Relaxed structures from a DFT study of the aqueous cleavage of the Al-N bond of AlCl2(H2O)-NH2 (a cluster model of AlN) by HCl; 3 further explicit waters, its parts already together

They can include metastable forms and fragments. Learned potentials proposed many of the starting structures.

The reactants' complex (1 Al, 3 Cl, 11 H, 1 N and 4 O atoms, singlet), relaxed in B3LYP-D4 in a continuum of water:
20
pbc="F F F"
O -1.19 -0.169 -1.286
Al 0.637 0.295 -0.856
Cl 1.393 -1.177 -2.438
Cl 0.567 2.172 -2.164
N 2.502 0.737 -0.272
Cl -0.894 -0.41 2.976
O -2.931 -0.61 0.604
O 0.685 -1.19 0.473
O -0.057 1.355 0.643
H -1.867 -0.37 -0.559
H 2.527 1.535 0.37
H 3.102 0.984 -1.064
H 2.959 -0.042 0.211
H -1.305 -0.831 -1.986
H -2.405 -0.616 1.439
H -3.332 -1.492 0.551
H 0.186 -1.098 1.331
H 0.477 -2.072 0.122
H -0.661 2.087 0.434
H -0.395 0.912 1.47

The products' complex (1 Al, 3 Cl, 11 H, 1 N and 4 O atoms, singlet), relaxed in B3LYP-D4 in a continuum of water:
20
pbc="F F F"
O 0.497 0.165 -1.875
Al 0.373 -1.57 -2.129
Cl -0.004 -2.445 -0.183
Cl -1.265 -2.044 -3.47
N -1.645 -0.023 1.809
Cl 2.216 -2.37 -2.949
O -1.739 1.212 -0.702
O 2.157 0.922 0.171
O 1.05 0.168 2.545
H -0.644 -0.006 2.129
H -1.965 -0.993 1.724
H -1.717 0.454 0.875
H -2.235 0.464 2.492
H 1.562 0.673 -0.579
H -1.623 2.172 -0.642
H -0.923 0.879 -1.154
H 1.484 0.43 1.692
H 2.252 1.885 0.111
H 1.454 -0.681 2.783
H 0.715 0.707 -2.649

An intermediate (1 Al, 3 Cl, 11 H, 1 N and 4 O atoms, singlet), relaxed in B3LYP-D4 in a continuum of water:
20
pbc="F F F"
O -0.562 0.994 0.416
Al -0.571 -0.948 0.714
Cl -2.898 -0.697 0.84
Cl -0.587 -3.226 0.98
N -0.455 -0.659 2.697
Cl 1.806 -0.816 0.64
O 0.092 0.664 -2.876
O 1.566 1.912 -0.907
O -0.647 -1.206 -1.201
H 0.177 1.449 -0.076
H -1.261 -1.056 3.188
H -0.424 0.335 2.94
H 0.382 -1.087 3.101
H -1.405 1.37 0.115
H 0.605 0.326 -3.626
H 0.719 1.207 -2.349
H 2.128 1.23 -0.488
H 1.993 2.767 -0.738
H -0.342 -0.497 -1.856
H -0.314 -2.062 -1.514
